Relaxed structures from a DFT study of interstitial H near the interface of SiO2 on Si(110)

They can include metastable forms and reference structures, such as a clean host or a free molecule. Learned potentials proposed many of the starting structures, and made any amorphous part.

A periodic cell (H13O146Si304, charge +1), relaxed in HSE06:
463
Lattice="10.8886 11.5491 0 -10.8886 11.5491 0 -0.1241 0.8352 31.0585" pbc="T T T"
Si 1.529 4.094 0.547
Si 1.531 15.643 0.548
Si -9.377 11.863 0.642
Si 1.512 11.863 0.641
Si 7.932 13.714 0.649
Si 2.87 6.046 0.692
Si -2.928 6.085 0.657
Si 1.444 7.898 0.693
Si -8.158 9.866 0.736
Si 2.731 9.866 0.734
Si -2.958 13.714 0.655
Si -2.928 17.634 0.656
Si 2.87 17.596 0.693
Si 1.443 19.448 0.694
Si -2.826 9.93 0.822
Si 8.062 9.931 0.82
Si -7.976 13.749 0.792
Si 2.915 13.748 0.788
Si -4.202 8.036 0.876
Si 6.687 8.036 0.874
Si -4.26 11.766 0.859
Si 6.628 11.767 0.853
Si -4.212 15.685 0.872
Si 6.677 15.685 0.871
Si 0.031 4.119 2.444
Si 0.032 15.667 2.444
Si 0.013 0.298 2.509
Si -1.38 2.202 2.45
Si -1.366 6.042 2.463
Si 0.015 11.847 2.51
Si -1.379 13.751 2.453
Si -1.366 17.59 2.462
Si -0.004 7.959 2.564
Si -1.343 9.909 2.629
Si -0.005 19.508 2.565
Si -1.344 21.458 2.627
Si 4.074 6.04 2.711
Si -6.891 9.883 2.719
Si 3.998 9.883 2.716
Si 4.074 17.589 2.711
Si -5.506 7.993 2.792
Si 5.383 7.993 2.791
Si -5.542 11.799 2.786
Si 5.347 11.8 2.782
Si -6.828 13.757 2.809
Si 4.061 13.757 2.807
Si -5.484 15.671 2.803
Si 5.404 15.671 2.801
Si 1.289 4.128 4.48
Si -2.697 6.043 4.466
Si 1.3 7.964 4.54
Si -9.593 11.831 4.516
Si 1.296 11.831 4.517
Si -2.701 13.746 4.461
Si 8.187 13.746 4.458
Si 1.289 15.677 4.479
Si -2.698 17.592 4.466
Si 1.299 19.513 4.54
Si 2.654 6.044 4.564
Si -4.055 7.971 4.609
Si 6.833 7.97 4.607
Si -8.254 9.897 4.596
Si -2.704 9.9 4.562
Si 2.636 9.897 4.594
Si 8.183 9.9 4.561
Si -4.065 11.82 4.589
Si 6.823 11.82 4.586
Si -8.254 13.756 4.628
Si 2.635 13.756 4.626
Si -4.047 15.672 4.612
Si 6.841 15.672 4.611
Si 2.654 17.593 4.563
Si -1.387 2.197 6.42
Si -0.039 4.127 6.428
Si -1.389 6.051 6.431
Si -1.387 13.745 6.423
Si -0.039 15.675 6.426
Si -1.39 17.599 6.431
Si -0.035 0.275 6.458
Si 4.06 6.043 6.461
Si -5.463 7.97 6.494
Si -0.033 7.969 6.476
Si 5.425 7.97 6.494
Si -6.83 9.899 6.477
Si -1.379 9.898 6.493
Si 4.059 9.898 6.476
Si -5.464 11.826 6.483
Si -0.033 11.824 6.459
Si 5.424 11.826 6.48
Si -6.829 13.753 6.496
Si 4.06 13.753 6.495
Si -5.457 15.673 6.494
Si 5.431 15.673 6.493
Si 4.06 17.593 6.46
Si -0.034 19.517 6.475
Si -1.38 21.446 6.492
Si 8.132 13.748 8.346
Si 1.339 15.674 8.35
Si 1.339 4.125 8.352
Si 2.705 6.047 8.383
Si -2.759 6.052 8.356
Si -4.118 7.975 8.42
Si 1.348 7.972 8.387
Si 6.771 7.972 8.419
Si -8.182 9.897 8.406
Si -2.758 9.897 8.399
Si 2.707 9.898 8.404
Si 8.129 9.896 8.397
Si -9.542 11.823 8.374
Si -4.115 11.824 8.403
Si 1.347 11.823 8.376
Si 6.773 11.824 8.4
Si -2.754 13.747 8.351
Si -8.188 13.751 8.406
Si 2.701 13.751 8.405
Si -4.111 15.672 8.411
Si 6.777 15.674 8.409
Si -2.758 17.599 8.357
Si 2.704 17.595 8.381
Si 1.347 19.52 8.386
Si -1.384 2.199 10.26
Si -0.03 4.129 10.271
Si 4.059 6.049 10.308
Si -1.386 6.056 10.269
Si -5.471 7.976 10.346
Si -0.019 7.975 10.309
Si 5.418 7.974 10.345
Si -6.832 9.898 10.339
Si -1.381 9.897 10.305
Si 4.057 9.896 10.336
Si -10.915 11.82 10.29
Si -5.474 11.822 10.322
Si -0.023 11.821 10.295
Si 5.413 11.822 10.317
Si -6.833 13.748 10.325
Si -1.385 13.745 10.267
Si 4.055 13.749 10.325
Si -5.473 15.673 10.326
Si -0.03 15.675 10.269
Si 5.414 15.674 10.324
Si -1.386 17.603 10.27
Si 4.059 17.601 10.306
Si -0.02 19.523 10.308
Si -1.381 21.443 10.302
Si 1.33 4.133 12.197
Si -2.744 6.058 12.192
Si 2.695 6.054 12.219
Si 1.334 7.976 12.246
Si -2.73 9.899 12.23
Si 8.152 9.895 12.223
Si -9.56 11.814 12.22
Si -4.102 11.812 12.228
Si 1.329 11.814 12.227
Si 6.788 11.811 12.221
Si -8.214 13.747 12.228
Si -2.748 13.743 12.188
Si 2.676 13.745 12.226
Si 8.135 13.747 12.176
Si -4.098 15.675 12.23
Si 1.328 15.68 12.194
Si 6.785 15.681 12.231
Si -2.743 17.603 12.194
Si 2.689 17.604 12.212
Si 1.33 19.527 12.245
Si -4.101 7.986 12.266
Si 6.785 7.98 12.267
Si -8.194 9.897 12.266
Si 2.695 9.898 12.261
Si -1.365 2.2 14.068
Si -0.03 4.134 14.117
Si -1.388 6.068 14.106
Si 4.081 6.066 14.119
Si -5.471 11.823 14.143
Si 5.411 11.815 14.127
Si -6.816 13.739 14.112
Si -1.367 13.739 14.083
Si 4.067 13.731 14.117
Si -5.474 15.666 14.14
Si -0.028 15.669 14.112
Si 5.389 15.673 14.13
Si -1.391 17.604 14.111
Si 4.068 17.628 14.114
Si -0.038 23.358 14.139
Si -5.469 7.99 14.197
Si -0.017 7.98 14.181
Si 5.413 7.99 14.196
Si -6.843 9.899 14.21
Si -1.388 9.893 14.163
Si 4.034 9.898 14.21
Si -0.02 11.817 14.156
Si -0.027 19.521 14.178
Si -1.398 21.429 14.159
Si 1.457 4.124 15.948
Si 8.12 13.749 15.931
Si 1.458 15.651 15.938
Si -2.819 6.055 15.963
Si 2.725 6.077 16.021
Si -2.81 9.902 16.042
Si 8.057 9.884 16.032
Si -9.493 11.861 16.014
Si -4.098 11.853 16.042
Si -2.677 13.747 16.011
Si -4.102 15.637 16.044
Si 6.742 15.672 16.044
Si -2.814 17.594 15.977
Si 2.695 17.623 16.004
Si 1.307 7.975 16.143
Si 6.753 11.825 16.051
Si 1.33 11.853 16.093
Si -8.093 13.749 16.068
Si 2.78 13.717 16.061
Si 1.283 19.518 16.145
Si -4.184 7.984 16.181
Si 6.687 7.967 16.187
Si -8.195 9.876 16.176
Si 2.674 9.906 16.164
Si -1.439 2.619 17.807
Si -1.414 6.01 17.8
Si 0.18 15.708 17.842
Si -1.387 17.442 17.795
Si 0.186 4.283 17.856
Si -1.473 9.976 17.945
Si -1.259 13.864 17.912
Si 3.986 17.553 17.946
Si -1.512 21.394 17.944
Si 0.142 23.028 17.938
Si 4.032 5.972 17.965
Si -0.192 7.993 17.996
Si -5.412 11.795 17.989
Si -0.042 11.822 18.025
Si 5.45 11.795 18.006
Si -6.753 13.725 18.012
Si 4.125 13.736 18.012
Si -5.423 15.654 18.003
Si 5.413 15.696 18.007
Si -0.198 19.447 18.02
Si -5.594 7.921 18.153
Si 5.271 7.935 18.164
Si -6.854 9.961 18.162
Si 3.98 9.975 18.16
H 10.07 12.752 18.292
O 8.448 14.481 19.037
O -2.335 5.64 19.125
O -2.295 14.293 19.121
O -2.302 17.038 19.107
H -7.666 13.727 19.191
H 3.218 13.732 19.195
O 0.968 4.344 19.306
O 3.086 5.902 19.304
O -2.344 10.103 19.34
O 8.58 10.14 19.347
O -9.927 11.427 19.324
O -4.451 11.705 19.318
O 6.447 11.701 19.311
O 1.013 15.835 19.272
O 3.044 17.508 19.291
O 0.857 11.615 19.385
O -4.513 15.664 19.383
O 6.291 15.843 19.407
O 3.119 10.296 19.538
O -4.811 7.657 19.592
O 6.079 7.67 19.591
O -7.646 10.246 19.595
Si -3.019 4.299 19.716
Si -2.929 15.667 19.703
Si 1.898 5.327 20.219
Si -3.451 10.846 20.249
Si 1.892 16.839 20.196
Si 0.282 7.929 20.289
Si 7.444 10.855 20.251
Si 0.302 19.429 20.314
Si -9.026 10.569 20.384
Si 1.757 10.673 20.35
O 1.052 9.277 20.739
O 1.044 6.576 20.774
O 0.984 18.035 20.788
O 1.175 20.717 20.766
H -1.043 7.938 20.932
H -1.014 19.533 20.965
Si -4.771 8.176 21.119
Si 6.115 8.181 21.12
O -4.221 9.694 21.077
O 6.688 9.693 21.072
O -2.615 4.19 21.242
O -2.803 11.884 21.298
O 8.088 11.902 21.295
O -2.583 15.661 21.252
O 2.523 16.036 21.428
O 2.48 4.503 21.46
O -8.956 11.446 21.718
O 1.932 11.469 21.73
O -6.244 8.209 21.798
O 4.639 8.232 21.792
O -3.883 7.205 22.083
O -3.902 18.753 22.087
O -7.83 13.634 22.337
O -5.957 15.495 22.343
O 3.081 13.638 22.367
O 4.953 15.5 22.352
Si -7.55 15.215 22.516
Si 3.359 15.219 22.516
Si -2.169 4.605 22.723
Si -2.168 16.14 22.717
O -1.693 6.156 22.816
Si -3.188 12.371 22.793
Si 7.7 12.367 22.799
O -4.278 13.553 22.787
O 6.619 13.555 22.801
O -1.709 17.699 22.789
Si -8.826 12.513 22.932
Si 2.065 12.524 22.945
O -0.949 3.682 23.202
Si -2.779 7.271 23.289
O -0.942 15.256 23.25
Si -2.787 18.808 23.283
O 0.688 1.668 23.409
Si -6.429 8.332 23.403
Si 4.452 8.339 23.399
O -2.461 8.862 23.448
O 0.696 13.238 23.427
Si -4.816 14.952 23.371
Si 6.081 14.953 23.389
O -2.467 20.399 23.445
O 7.007 11.138 23.544
O -3.529 4.376 23.586
O -3.877 11.15 23.558
O -1.861 12.809 23.569
O 9.028 12.79 23.581
O -3.543 15.931 23.565
O -7.656 9.295 23.76
O 3.224 9.296 23.764
Si -0.692 2.274 23.963
O 2.927 4.021 24.047
O 4.099 6.869 23.997
O -5.047 8.901 24.038
O 5.835 8.898 24.039
Si -0.69 13.83 23.977
O 2.94 15.598 24.041
O 4.107 18.416 24.009
Si -3.649 9.707 24.199
Si 7.236 9.698 24.195
O -8.212 11.771 24.232
O 2.671 11.774 24.246
O 0.799 10.055 24.621
O 0.805 21.604 24.605
H 0.382 9.196 24.68
H 0.384 20.75 24.688
O -3.048 6.849 24.848
Si -8.49 10.261 24.756
Si 2.393 10.264 24.762
O -5.552 14.814 24.815
O 5.339 14.817 24.828
O -3.044 18.385 24.844
Si -6.998 15.334 25.338
Si 3.889 15.343 25.339
Si 3.6 6.694 25.533
Si 3.604 18.245 25.542
O -0.771 2.547 25.563
O 2 6.955 25.647
O -0.777 14.077 25.581
O 7.613 9.934 25.744
O 2.003 18.507 25.652
O -3.277 9.933 25.75
O -0.596 7.155 25.941
O -0.595 18.697 25.939
O -1.817 4.885 26.133
O 3.995 5.224 26.076
Si -2.075 6.478 26.094
O -1.817 16.424 26.139
O 3.997 16.776 26.089
Si -2.074 18.018 26.092
O -8.004 10.021 26.285
O 2.885 10.02 26.289
H -4.198 12.261 26.282
H 6.682 12.257 26.275
O -7.625 14.223 26.307
O 3.248 14.23 26.298
O -6.519 7.838 26.374
O 4.367 7.832 26.369
Si -1.418 3.444 26.748
Si 0.812 7.033 26.738
Si 0.812 18.578 26.739
Si -4.1 10.891 26.781
Si 6.787 10.888 26.777
Si -1.421 14.984 26.757
O -5.561 10.267 26.959
O 5.332 10.256 26.96
Si -6.8 9.272 27.067
Si 4.088 9.266 27.066
O -2.757 7.035 27.443
O -2.748 14.349 27.441
O 8.145 14.354 27.433
O -2.757 18.578 27.44
O -9.498 12.843 27.606
O 1.389 12.842 27.607
O 0.897 5.76 27.697
O 1.02 8.303 27.698
Si -8.225 13.822 27.74
Si 2.66 13.824 27.735
O 0.895 17.305 27.696
O 1.016 19.849 27.699
O -0.39 3.588 27.991
O -0.394 15.134 28
O -3.386 10.868 28.227
O 7.505 10.872 28.221
O -1.005 12.017 28.382
O 9.886 12.018 28.38
O 2.192 3.624 28.5
O -1.187 9.42 28.531
O 2.19 15.171 28.502
O -1.188 20.97 28.53
Si 0.813 4.456 28.617
O -7.013 8.898 28.629
O 3.875 8.891 28.627
O -7.126 13.039 28.632
O 3.766 13.043 28.621
Si 0.811 16.003 28.62
O -3.505 4.954 28.731
O -3.505 16.501 28.735
Si -3.473 6.55 28.801
Si -10.328 12.11 28.778
Si 0.56 12.11 28.779
Si -3.427 14.906 28.804
Si 7.465 14.908 28.797
Si -3.473 18.097 28.8
O -4.982 7.134 28.881
Si 0.374 9.174 28.876
O 1.129 10.603 28.948
Si -1.946 10.8 28.903
Si 8.943 10.802 28.901
O -4.947 14.392 28.89
O 5.945 14.393 28.884
O -4.981 18.681 28.879
Si 0.372 20.723 28.876
O 1.13 22.151 28.945
Si -6.128 7.992 29.643
Si 4.762 7.988 29.642
Si -6.078 13.608 29.718
Si 4.813 13.609 29.71
O -2.602 6.983 30.109
O -2.58 14.472 30.126
O 8.311 14.475 30.12
O -2.601 18.532 30.108
O 0.577 4.848 30.167
O -10.195 12.864 30.205
O 0.692 12.865 30.205
O 0.577 16.399 30.169
O 0.496 8.5 30.335
O 0.494 20.051 30.336
O 3.757 7.001 30.443
O 3.755 18.553 30.442
O -2.058 10.881 30.505
O 8.829 10.883 30.502
O -5.362 12.445 30.579
O 5.527 12.446 30.572
O -5.373 8.985 30.665
O 5.515 8.983 30.663
H -7.338 10.704 30.656
H 3.551 10.704 30.654
O -6.887 14.578 30.725
O 4.002 14.577 30.719
H -5.3 16.574 30.804
H 5.589 16.576 30.802

A periodic cell (H13O146Si304, net moment 1 μB), relaxed in HSE06:
463
Lattice="10.8886 11.5491 0 -10.8886 11.5491 0 -0.1241 0.8352 31.0585" pbc="T T T"
Si 1.527 4.09 0.549
Si 1.533 15.647 0.54
Si -2.926 6.085 0.642
Si -9.378 11.863 0.644
Si 1.513 11.864 0.637
Si 7.931 13.716 0.649
Si 2.867 6.045 0.695
Si 1.445 7.9 0.694
Si -8.159 9.866 0.737
Si 2.732 9.868 0.737
Si -2.957 13.716 0.656
Si -2.931 17.634 0.654
Si 2.875 17.602 0.682
Si 1.441 19.448 0.692
Si -2.821 9.931 0.819
Si 8.059 9.932 0.818
Si -7.974 13.748 0.795
Si 2.914 13.75 0.784
Si -4.197 8.037 0.869
Si 6.684 8.036 0.873
Si -4.255 11.766 0.866
Si 6.626 11.769 0.851
Si -4.214 15.686 0.874
Si 6.677 15.688 0.865
Si 0.03 4.118 2.446
Si 0.033 15.671 2.438
Si 0.012 0.298 2.511
Si -1.383 2.202 2.452
Si -1.369 6.041 2.456
Si 0.014 11.848 2.505
Si -1.379 13.753 2.452
Si -1.37 17.591 2.461
Si -0.005 7.958 2.564
Si -1.342 9.909 2.628
Si -0.007 19.508 2.564
Si -1.347 21.458 2.626
Si 4.07 6.039 2.715
Si -6.891 9.882 2.719
Si 3.998 9.884 2.719
Si 4.074 17.591 2.704
Si -5.503 7.993 2.786
Si 5.381 7.992 2.791
Si -5.542 11.799 2.789
Si 5.347 11.801 2.781
Si -6.83 13.757 2.814
Si 4.06 13.759 2.803
Si -5.487 15.671 2.805
Si 5.405 15.673 2.797
Si 1.285 4.128 4.485
Si -2.699 6.043 4.463
Si 1.297 7.964 4.542
Si -9.596 11.83 4.519
Si 1.294 11.832 4.514
Si -2.703 13.747 4.461
Si 8.185 13.747 4.461
Si 1.287 15.679 4.476
Si -2.7 17.592 4.466
Si 1.297 19.514 4.54
Si 2.652 6.043 4.57
Si -4.058 7.971 4.607
Si 6.829 7.97 4.609
Si -8.255 9.896 4.597
Si -2.705 9.9 4.561
Si 2.633 9.897 4.595
Si 8.181 9.9 4.561
Si -4.067 11.82 4.592
Si 6.82 11.82 4.587
Si -8.256 13.756 4.632
Si 2.634 13.758 4.622
Si -4.051 15.672 4.615
Si 6.838 15.673 4.61
Si 2.654 17.595 4.559
Si -1.391 2.196 6.426
Si -0.042 4.126 6.433
Si -1.393 6.05 6.431
Si -1.39 13.746 6.424
Si -0.041 15.676 6.425
Si -1.393 17.6 6.433
Si -0.038 0.274 6.462
Si 4.054 6.043 6.471
Si -5.466 7.971 6.495
Si -0.036 7.968 6.478
Si 5.421 7.969 6.497
Si -6.834 9.899 6.481
Si -1.383 9.897 6.494
Si 4.054 9.898 6.478
Si -5.467 11.826 6.487
Si -0.036 11.825 6.457
Si 5.421 11.826 6.482
Si -6.833 13.752 6.502
Si 4.055 13.753 6.493
Si -5.46 15.673 6.498
Si 5.429 15.673 6.493
Si 4.056 17.594 6.46
Si -0.036 19.517 6.477
Si -1.385 21.445 6.494
Si 1.334 15.675 8.35
Si 1.333 4.124 8.361
Si 2.7 6.045 8.397
Si -2.763 6.05 8.357
Si -4.122 7.974 8.422
Si 1.342 7.97 8.392
Si 6.764 7.972 8.424
Si -8.186 9.898 8.411
Si -2.761 9.896 8.4
Si 2.701 9.897 8.406
Si 8.124 9.896 8.399
Si -9.549 11.823 8.382
Si -4.119 11.823 8.408
Si 1.341 11.823 8.375
Si 6.768 11.823 8.404
Si -8.192 13.75 8.412
Si -2.759 13.748 8.353
Si 8.129 13.747 8.354
Si 2.697 13.751 8.404
Si -4.116 15.674 8.415
Si 6.772 15.673 8.411
Si -2.762 17.601 8.359
Si 2.701 17.596 8.383
Si 1.342 19.521 8.391
Si -1.392 2.196 10.273
Si -0.035 4.126 10.283
Si 4.05 6.048 10.328
Si -1.394 6.052 10.273
Si -5.476 7.976 10.349
Si -0.026 7.97 10.314
Si -6.838 9.898 10.346
Si -1.386 9.894 10.308
Si 4.051 9.895 10.339
Si -10.919 11.82 10.302
Si -5.479 11.821 10.326
Si -0.031 11.821 10.292
Si 5.409 11.821 10.322
Si -6.837 13.748 10.331
Si -1.392 13.747 10.27
Si 4.05 13.748 10.324
Si -5.478 15.674 10.332
Si -0.036 15.678 10.268
Si 5.41 15.673 10.328
Si -1.393 17.605 10.275
Si 4.054 17.601 10.309
Si -0.026 19.526 10.313
Si -1.39 21.445 10.307
Si 5.41 7.972 10.351
Si 1.32 4.126 12.215
Si 2.687 6.047 12.248
Si -2.752 6.054 12.197
Si -2.738 9.895 12.232
Si 8.145 9.894 12.23
Si -9.565 11.818 12.235
Si -4.108 11.81 12.233
Si 1.322 11.813 12.222
Si 6.78 11.81 12.231
Si -8.215 13.746 12.234
Si -2.759 13.745 12.191
Si 2.667 13.747 12.221
Si 8.131 13.745 12.198
Si -4.11 15.678 12.239
Si 1.323 15.684 12.191
Si 6.779 15.676 12.237
Si -2.752 17.605 12.199
Si 2.684 17.609 12.216
Si -4.109 7.984 12.271
Si 1.323 7.968 12.253
Si 6.772 7.98 12.275
Si -8.196 9.901 12.277
Si 2.681 9.891 12.258
Si 1.325 19.532 12.251
Si -1.379 2.192 14.108
Si -0.036 4.122 14.139
Si -1.393 6.055 14.109
Si -5.478 11.821 14.147
Si -0.034 11.813 14.143
Si 5.384 11.808 14.124
Si -6.827 13.733 14.127
Si -1.373 13.743 14.081
Si 4.058 13.734 14.11
Si -5.49 15.665 14.15
Si -0.037 15.676 14.106
Si 5.383 15.676 14.134
Si -1.394 17.613 14.112
Si 4.063 17.633 14.12
Si 4.057 6.06 14.169
Si -5.472 7.995 14.207
Si -0.027 7.969 14.189
Si 5.399 7.985 14.208
Si -6.857 9.902 14.231
Si -1.394 9.886 14.164
Si 4.013 9.888 14.206
Si -0.029 19.53 14.187
Si -1.392 21.447 14.155
Si -0.027 23.369 14.163
Si 8.061 13.74 15.924
Si 1.45 15.66 15.928
Si 1.419 4.09 15.991
Si -2.802 6.039 15.978
Si 8.074 9.913 16.027
Si 6.731 11.823 16.04
Si -4.101 11.851 16.045
Si 2.753 13.715 16.041
Si -2.688 13.753 16.006
Si -4.105 15.646 16.043
Si 6.743 15.666 16.045
Si -2.813 17.604 15.98
Si 2.695 17.626 16.015
Si 2.694 6.049 16.086
Si -2.806 9.903 16.05
Si 1.314 11.846 16.074
Si -9.569 11.852 16.098
Si -8.127 13.718 16.065
Si -4.168 7.973 16.183
Si 1.287 7.956 16.16
Si 6.72 7.999 16.167
Si -8.228 9.902 16.185
Si 2.649 9.892 16.158
Si 1.282 19.527 16.158
Si -1.394 5.915 17.817
Si 0.168 15.742 17.828
Si -1.386 17.498 17.804
Si -1.264 13.886 17.895
Si -1.502 21.534 17.941
Si 0.254 4.235 17.98
Si 4.089 6.014 17.99
Si -0.218 7.947 18.008
Si -1.46 9.964 17.955
Si -5.423 11.796 17.988
Si -0.048 11.842 18.009
Si 5.42 11.795 17.993
Si -6.764 13.728 17.998
Si 4.092 13.729 17.986
Si -5.425 15.654 18.001
Si 5.408 15.662 17.995
Si 4.001 17.541 17.955
Si -0.225 19.536 18.013
Si -0.021 23.344 18.045
Si -5.597 7.924 18.138
Si 5.317 7.971 18.128
Si 3.962 9.973 18.145
Si -6.868 9.96 18.153
Si -0.816 2.345 18.835
O 8.477 14.363 18.891
O -2.376 5.543 19.097
O -2.284 14.309 19.121
O -2.298 17.056 19.112
O 1.245 4.614 19.239
H -7.662 13.732 19.191
H 3.189 13.736 19.172
O -2.344 10.101 19.342
O 8.503 10.12 19.329
O -9.924 11.418 19.31
O -4.457 11.7 19.317
O 6.379 11.701 19.326
O 1.011 15.848 19.255
O 3.061 17.503 19.303
O 0.892 11.707 19.354
O -4.508 15.665 19.377
O 6.307 15.689 19.388
O 3.349 6.083 19.46
O 3.085 10.262 19.524
Si -2.991 4.144 19.638
O -4.812 7.663 19.579
O 6.104 7.705 19.57
O -7.64 10.23 19.596
Si -2.926 15.682 19.698
H -0.341 2.258 20.246
Si -3.454 10.844 20.244
Si 7.399 10.856 20.243
Si 1.881 16.853 20.184
Si 2.086 5.51 20.274
Si 0.296 7.968 20.292
Si 1.741 10.723 20.322
Si 0.295 19.462 20.298
Si -9.035 10.581 20.358
O 0.929 9.393 20.714
O 1.206 6.736 20.837
O 0.97 18.054 20.755
O 1.178 20.73 20.785
H -1.023 7.877 20.941
H -1.017 19.551 20.963
Si -4.775 8.176 21.105
Si 6.116 8.183 21.108
O -4.216 9.691 21.081
O 6.658 9.707 21.101
O -2.544 4.05 21.172
O -2.804 11.884 21.294
O 8.055 11.908 21.279
O -2.592 15.671 21.253
O 2.483 16.047 21.433
O 2.554 4.617 21.52
O -8.927 11.451 21.705
O 1.955 11.498 21.709
O -6.247 8.214 21.79
O 4.641 8.201 21.789
O -3.9 7.191 22.066
O -3.89 18.755 22.072
O -7.866 13.683 22.313
O 4.933 15.526 22.33
O 3.092 13.655 22.38
O -5.925 15.48 22.379
Si -7.526 15.244 22.538
Si 3.341 15.242 22.509
Si -2.156 4.56 22.642
O -1.703 6.121 22.722
Si -2.155 16.136 22.714
Si -3.169 12.353 22.796
Si 7.673 12.372 22.782
O -4.267 13.527 22.825
O 6.57 13.541 22.79
O -1.701 17.696 22.795
Si -8.825 12.527 22.906
Si 2.082 12.53 22.941
O -0.935 3.688 23.208
Si -2.77 7.23 23.244
O -0.922 15.25 23.232
Si -2.783 18.808 23.273
O 0.673 1.643 23.404
Si -6.419 8.337 23.393
Si 4.458 8.32 23.393
O -2.441 8.82 23.426
O 0.716 13.237 23.443
Si -4.789 14.933 23.403
Si 6.065 14.962 23.35
O -2.463 20.4 23.444
O -3.528 4.368 23.496
O 7.007 11.14 23.549
O -3.835 11.12 23.563
O -1.836 12.799 23.559
O 8.998 12.816 23.56
O -3.511 15.907 23.588
O -7.628 9.316 23.764
O 3.225 9.273 23.756
Si -0.698 2.268 23.951
O 4.116 6.854 24.008
O -5.027 8.879 24.03
O 5.836 8.894 24.033
Si -0.677 13.83 23.97
O 2.933 15.621 24.039
O 4.098 18.424 23.999
O 2.958 4.015 24.08
Si -3.62 9.668 24.185
Si 7.235 9.697 24.188
O -8.189 11.804 24.213
O 2.69 11.762 24.232
H 0.4 9.181 24.604
O 0.807 10.047 24.612
H 0.434 20.756 24.585
O 0.829 21.627 24.595
Si -8.466 10.295 24.741
Si 2.402 10.253 24.747
O -3.016 6.802 24.807
O 5.345 14.859 24.806
O -3.05 18.386 24.835
O -5.518 14.807 24.852
Si 3.892 15.364 25.328
Si -6.966 15.328 25.365
Si 3.619 6.683 25.543
Si 3.593 18.258 25.531
O -0.775 2.524 25.557
O -0.779 14.084 25.574
O 1.992 18.519 25.639
O 2.016 6.935 25.657
O -3.25 9.885 25.741
O 7.607 9.926 25.741
O -0.584 7.134 25.935
O -0.605 18.702 25.941
O -1.809 4.864 26.134
O 4.024 5.221 26.102
Si -2.064 6.456 26.073
O -1.822 16.429 26.139
O 3.988 16.793 26.088
Si -2.083 18.021 26.086
H -4.141 12.233 26.239
O 2.89 10.014 26.277
O -7.991 10.058 26.277
H 6.684 12.255 26.268
O -7.599 14.218 26.333
O 3.264 14.24 26.287
O 4.378 7.832 26.373
O -6.532 7.852 26.363
Si -1.411 3.423 26.744
Si 0.82 7.019 26.738
Si 0.805 18.587 26.731
Si -4.068 10.867 26.754
Si 6.787 10.886 26.771
Si -1.422 14.988 26.752
O -5.54 10.27 26.93
O 5.33 10.261 26.966
Si -6.793 9.292 27.052
Si 4.09 9.266 27.063
O -2.762 7.022 27.414
O -2.746 14.35 27.441
O 8.149 14.343 27.436
O -2.77 18.578 27.435
O -9.493 12.84 27.61
O 1.398 12.846 27.595
O 0.897 5.751 27.704
O 1.024 8.293 27.694
Si 2.668 13.831 27.72
O 0.896 17.312 27.686
O 1.018 19.854 27.695
Si -8.219 13.815 27.754
O -0.382 3.57 27.986
O -0.392 15.138 27.993
O -3.372 10.856 28.21
O 7.507 10.873 28.215
O -0.995 12.014 28.374
O 9.887 12.017 28.379
O 2.195 3.617 28.514
O -1.178 9.417 28.531
O 2.193 15.178 28.487
O -1.188 20.97 28.529
Si 0.812 4.445 28.62
O -6.998 8.921 28.616
O 3.871 8.893 28.625
O 3.77 13.048 28.611
Si 0.814 16.009 28.608
O -3.505 4.953 28.722
O -7.13 13.025 28.653
O -3.515 16.499 28.732
Si -3.473 6.55 28.781
Si -10.327 12.109 28.78
Si 0.571 12.109 28.767
Si -3.429 14.905 28.802
Si 7.468 14.908 28.795
Si -3.48 18.095 28.797
O -4.98 7.14 28.865
Si 0.385 9.172 28.869
O 1.141 10.602 28.932
Si -1.937 10.798 28.896
Si 8.943 10.802 28.897
O -4.947 14.383 28.89
O 5.949 14.393 28.884
O -4.988 18.68 28.881
Si 0.372 20.723 28.874
O 1.129 22.151 28.95
Si -6.122 8.003 29.628
Si 4.756 7.99 29.642
Si -6.073 13.601 29.727
Si 4.813 13.611 29.706
O -2.603 6.985 30.09
O -2.581 14.475 30.125
O 8.314 14.479 30.12
O -2.606 18.529 30.104
O 0.57 4.838 30.17
O -10.197 12.864 30.207
O 0.702 12.861 30.195
O 0.583 16.402 30.158
O 0.505 8.505 30.331
O 0.493 20.049 30.333
O 3.752 7.003 30.444
O 3.754 18.569 30.427
O -2.059 10.886 30.497
O 8.825 10.882 30.499
O -5.356 12.44 30.585
O 5.524 12.447 30.57
O -5.364 8.989 30.653
O 5.512 8.985 30.661
H -7.34 10.703 30.657
H 3.551 10.704 30.655
O -6.879 14.575 30.734
O 3.999 14.579 30.712
H -5.301 16.574 30.804
H 5.588 16.576 30.796
